DFT-HSE06 gives C on Si's site with added F near the interface of nitrided SiO2 on the polar faces of 4H-SiC (3.2 Å into 4H-SiC from interface 1, Si face (0001) of 4H-SiC against nitrided SiO2) (remark: one site in one model; the passivant doesn't stay bonded at the defect; not checked against measurements) a binding energy with respect to atomic F (positive = exothermic binding), q = +1 → +1 of 2.06 eV and a BE vs. free F atom (E_F at 4H-SiC VB edge, positive = bound) of 2.06 eV.
DFT-HSE06 predicts that a Si dangling bond (backed by two Si and one Ge, a model of the Pb1 centre) with added F near the interface of SiO2 on Si0.5Ge0.5(001) strained to Si (1.0 Å into the Si0.5Ge0.5 from interface 1) (remark: one site in one model; the site was built around H, so may be tight; a lower structure may be missing; not checked against measurements) has a binding energy with respect to atomic F (positive = exothermic binding), q = 0 → 0 of 5.35 eV, a binding energy (BE) relative to gas-phase atomic F (E_F − E_VBM = 0 in Si0.5Ge0.5, positive means bound) of 5.35 eV, a binding energy with respect to free atomic fluorine for a mid-gap Fermi level in Si0.5Ge0.5 (positive means favourable) of 5.35 eV and an energy released on binding a free F atom with the Fermi level at the bottom of the Si0.5Ge0.5 conduction band of 5.12 eV.
DFT-HSE06 gives Al on Ga's site with added F near the interface of amorphous SiO2 on amorphous InGaZnO4 (model 2) (2.3 Å into the amorphous InGaZnO4 from interface 1) (remark: one site in one model; the passivant doesn't stay bonded at the defect; its depth differs with its charge; not checked against measurements) a detachment energy of fluorine as a free atom when the Fermi level lies at midgap of amorphous InGaZnO4 of 2.55 eV and a binding energy of F relative to a free F atom (positive if bound), Fermi level at the CBM of amorphous InGaZnO4 of 3.86 eV.
DFT-r2SCAN predicts that an N vacancy with added F near the interface of Al2SiO5 on GaN(0001) (1.5 Å into the GaN from interface 1, the Ga face, (0001), of GaN against Al2SiO5) (remark: one site in one model; its depth differs with its charge; not checked against measurements) has a binding energy with respect to atomic F (positive = exothermic binding), q = 0 → 0 of 5.27 eV.